{"compound": "CuIn", "space_group": "#87", "method": "DFT-r2SCAN", "lattice constant a [Å]": 9.396, "c-axis length [Å]": 3.458, "density [g/cm³]": 7.762, "nearest-neighbor distance averaged over all atoms [Å]": 2.594, "smallest interatomic separation [Å]": 2.501}
{"compound": "Mg3S2Se", "space_group": "#71", "system": "(100) facet, 7.4-Å-thick slab", "method": "r2SCAN+SOC", "remark": "doubtful: it includes the strain energy of another functional's geometry", "surface energy per unit area [J m-2]": 0.88}
{"compound": "Ti4C2SSe", "space_group": "#187", "system": "(11-20) facet, 8.0-Å-thick slab", "method": "BEEF-vdW", "theoretical electronic band gap [eV]": 0.00}
{"compound": "Ga5Al3PAs7", "space_group": "P1", "system": "Se substituting for As (site 6 of 7), 1 in 14", "method": "PET-MAD-S 1.6 (machine-learned potential)", "ΔE_sub [eV]": -0.32}
{"compound": "SrRhF6", "space_group": "#166", "system": "neutral interstitial F, calculated in a cell of 24 atoms", "method": "DFT-HSE06", "density of electronic states g(E) within roughly 0.4 eV on either side of the Fermi level [states/eV per atom]": 0.000, "cell spin magnetic moment [μ_B]": 2, "maximum local spin moment [μ_B]": 0.669}
{"compound": "Zr3Mn2Au", "space_group": "#123", "system": "neutral Mn-on-Zr antisite (13-fold site), 24-site supercell, all Δμ = 0 relative to the elemental phases", "method": "AM05", "remark": "doubtful: it includes the strain energy of another functional's geometry", "formation enthalpy [eV]": 3.41}
{"compound": "CoIrCu4In6", "space_group": "#12", "method": "r2SCAN+rVV10", "remark": "doubtful: the cell and its end members may not have kept one structure", "E_mix (ref. CoCu2In3 and IrCu2In3, both P-3m1) [meV atom⁻¹]": 0.448}
{"compound": "TiMoSi3C5", "space_group": "#156", "system": "Nb substituting for Mo, substitution level 1/4", "method": "DFT-r2SCAN", "remark": "doubtful: the average over energy may be far from the value at the Fermi level itself, and can even change the other way", "density of electronic states g(E) within roughly 0.4 eV on either side of the Fermi level [states/eV per atom]": 0.275}
{"compound": "BeCd4S2Te3", "space_group": "#8", "method": "DFT-HSE06", "theoretical electronic band gap [eV]": 0.98}
{"compound": "MgScIr2Ga2", "system": "slab model of the (11-20) surface, thickness ≈ 9 Å", "method": "HISS", "theoretical electronic band gap [eV]": 0.00}
{"compound": "PdCu4", "space_group": "#12", "system": "(010) facet, 7.3-Å-thick slab", "method": "r2SCAN+rVV10", "E_vac − E_F [eV]": 4.66}
{"compound": "Nb4Mo3Ir", "space_group": "#47", "method": "DFT-r2SCAN", "lattice constant a [Å]": 3.222, "unit-cell parameter b [Å]": 4.546, "c-axis length [Å]": 9.041, "density [g/cm³]": 10.68, "nearest-neighbor distance averaged over all atoms [Å]": 2.758, "mean Ir–neighbor distance (8 nearest neighbors) [Å]": 2.788}
{"compound": "Ti2IrPdCu2Al2", "space_group": "#115", "system": "Fe substituting for Pd, substitution level 1/4", "method": "DFT-PBEsol", "ΔE_sub [eV]": 0.87}
{"compound": "Zr2Ir2AlGa3", "space_group": "#8", "method": "SevenNet-l3i5 (machine-learned potential)", "shear sound speed (polycrystalline) [km s⁻¹]": 1.255, "θ_D from the mean sound velocity [K]": 165.4}
{"compound": "Ta2NiSi2", "space_group": "#12", "system": "(001) facet, 8.0-Å-thick slab", "method": "DFT-PBEsol", "density of electronic states g(E) within roughly 0.2 eV on either side of the Fermi level [states/eV per atom]": 0.529}
{"compound": "BaMg3Ga2", "space_group": "#12", "method": "DFT-HSE06", "theoretical electronic band gap [eV]": 0.00}
{"compound": "ZrIrGa5", "space_group": "#123", "method": "BEEF-vdW", "density of electronic states g(E) within roughly 0.4 eV on either side of the Fermi level [states/eV per atom]": 0.394}
{"compound": "Ti3Nb2Ru5", "space_group": "#123", "system": "(101) facet, 6.0-Å-thick slab", "method": "DFT-HSE06", "E_vac − E_F [eV]": 3.93}
{"compound": "Sr2SnSb2", "space_group": "#127", "system": "(100) facet, 12.3-Å-thick slab", "method": "DFT-HSE06", "remark": "doubtful: it includes the strain energy of another functional's geometry", "surface energy per unit area [J m-2]": 0.32}
{"compound": "AgZnGaTe3", "space_group": "Cm", "method": "MACE-MPA-0+D3(BJ) (machine-learned potential)", "lowest q = 0 optical phonon frequency ν_opt (minus sign if imaginary) [1/cm]": 30.53}
{"compound": "ScFe2Pt9", "space_group": "#123", "system": "Co substituting for Pt (site 4 of 4), 11.1% Co substitution", "method": "PBEsol+SOC", "remark": "not the ground state", "density of electronic states g(E) within roughly 0.4 eV on either side of the Fermi level [states/eV per atom]": 0.866, "cell spin magnetic moment [μ_B]": 10.08, "maximum local spin moment [μ_B]": 3.229, "max. abs. orbital moment on a single atom [μ_B]": 0.068}
{"compound": "Au3Sb2", "space_group": "#14", "system": "neutral Sb-on-Au antisite (4-fold site), calculated in a cell of 30 atoms", "method": "DFT-HSE06", "density of electronic states g(E) within roughly 0.4 eV on either side of the Fermi level [states/eV per atom]": 0.304}
{"compound": "VFe8Pd3", "space_group": "#47", "method": "DFT-PBEsol", "remark": "doubtful", "density of electronic states g(E) within roughly 0.4 eV on either side of the Fermi level [states/eV per atom]": 1.121, "spin polarisation in the vicinity of the Fermi level [%]": -38.09, "maximum local spin moment [μ_B]": 2.683}
{"compound": "KIrS2", "space_group": "P-3m1", "system": "(11-20) surface, 7.3 Å film", "method": "DFT-HSE06", "nearest-neighbor distance averaged over all atoms [Å]": 2.489, "distance between the top and bottom atomic planes of the slab [Å]": 6.712, "smallest interatomic separation [Å]": 2.246}
{"compound": "MgZn3Sn2SO7", "space_group": "#1", "system": "far configuration", "method": "DFT-HSE06", "remark": "doubtful: the cells may differ in a second way, such as a distortion that only some of them made, so their differences needn't come from the stated change", "theoretical widest gap in the density of states around E_F [eV]": 2.409, "theoretical ε(lowest unoccupied) − ε(highest occupied) [eV]": 2.409}
{"compound": "CaZn", "space_group": "#221", "system": "(110) facet, 5.1-Å-thick slab", "method": "rev-vdW-DF2", "remark": "doubtful: it includes the strain energy of another functional's geometry", "surface energy per unit area [J m-2]": 0.75}
{"compound": "YPd4P2", "space_group": "P42/mnm", "method": "MS1", "density of electronic states g(E) within roughly 0.4 eV on either side of the Fermi level [states/eV per atom]": 0.563}
{"compound": "Li9BiSb2", "space_group": "#71", "method": "evGW0@r2SCAN", "theoretical electronic band gap [eV]": 1.26}
{"compound": "HfNb2AlC2", "space_group": "#194", "system": "Cr substituting for Nb, 8.33% Cr substitution", "method": "DFT-HSE06", "density of electronic states g(E) within roughly 0.4 eV on either side of the Fermi level [states/eV per atom]": 0.236, "spin polarisation in the vicinity of the Fermi level [%]": -6.15, "cell spin magnetic moment [μ_B]": 3.069, "maximum local spin moment [μ_B]": 2.767}
{"compound": "TaMo3S6Se2", "space_group": "#187", "system": "Cl substituting for S (site 3 of 3), substitution level 1/18", "method": "DFT (LDA)", "density of electronic states g(E) within roughly 0.4 eV on either side of the Fermi level [states/eV per atom]": 0.384}
{"compound": "LaRu2NiGa4", "space_group": "#166", "system": "(10-10) facet, 4.8-Å-thick slab", "method": "HSE12s", "density of electronic states g(E) within roughly 0.2 eV on either side of the Fermi level [states/eV per atom]": 0.524}
{"compound": "RbBeCl3", "space_group": "#36", "system": "(010) facet, 13.7-Å-thick slab", "method": "WC", "remark": "doubtful: it includes the strain energy of another functional's geometry", "surface energy per unit area [J m-2]": 0.09}